Computed values

With r²SCAN+rVV10, we obtain for Cs2CuBi in Cmcm a magnetization M of 0.00 μB per atom. With hybrid DFT (HSE06), we obtain for CsOH in Pnna a magnetization M of 0.00 μB per atom. Calculations on rock-salt HoTe in Fm-3m with r²SCAN+rVV10 (remark: 4f moments left out) yield a magnetization M of 0.00 μB per atom. Calculations on HfTi2TaVC5 in Cm with DFT (r2SCAN) (remark: the magnetic order is undecided) yield a magnetization M of 0.00 μB per atom. Calculations on LiMgAl4V6O16 in R3m with DFT (r2SCAN) (remark: the magnetic order is undecided) yield a magnetization M of 0.18 μB per atom. Calculations on TiMnSn4 in P6222 with DFT (r2SCAN) yield a magnetization M of 0.50 μB per atom. Calculations on W2P in P4/nmm with vdW-DF-cx yield a magnetization M of 0.00 μB per atom. With r²SCAN+U+rVV10, we obtain for monoclinic CuO in C2/c a magnetization M of 0.00 μB per atom. With hybrid DFT (HSE06), we obtain for Gd7AlTaV7O32 in Fmm2 (remark: the magnetic order is undecided) a magnetization M of 0.15 μB per atom. Calculations on Pd3B2 in Ia-3 with DFT (r2SCAN) yield a magnetization M of 0.00 μB per atom. Calculations on SrLa2Y5NiBi6S2 in P63mc with r²SCAN+rVV10 yield a magnetization M of 0.00 μB per atom. Calculations on RbTlTi2O5 in Cm with hybrid DFT (HSE06) yield a magnetization M of 0.00 μB per atom. With DFT (r2SCAN), we obtain for orthorhombic Y2TiO5 in Pnma a magnetization M of 0.00 μB per atom. With DFT (r2SCAN), we obtain for Sr2MgTeO6 in R-3 a magnetization M of 0.00 μB per atom. With rev-vdW-DF2, we obtain for Cu3Ga7Al4(NH3)4Te2Se16 in C2 a magnetization M of 0.00 μB per atom. Calculations on Pb3TaF11 in Cmcm with r²SCAN+rVV10 yield a magnetization M of 0.00 μB per atom. With DFT (r2SCAN), we obtain for Ba3Rh2O9 in R-3c a magnetization M of 0.00 μB per atom. With r²SCAN+rVV10, we obtain for KWTe2 in P-1 a magnetization M of 0.00 μB per atom. Calculations on Li2CuP in P63/mmc with rev-vdW-DF2 yield a magnetization M of 0.00 μB per atom. Calculations on TaGeSi in P3212 with DFT (r2SCAN) yield a magnetization M of 0.00 μB per atom. With r²SCAN+rVV10, we obtain for orthorhombic PtSi a magnetization M of 0.00 μB per atom. With DFT (r2SCAN), we obtain for RuO2 in I41/amd a magnetization M of 0.00 μB per atom. With r²SCANh, we obtain for Mo2O3 in R-3c a magnetization M of 0.00 μB per atom. With DFT (r2SCAN), we obtain for delta-NiIn in Pm-3m a magnetization M of 0.00 μB per atom.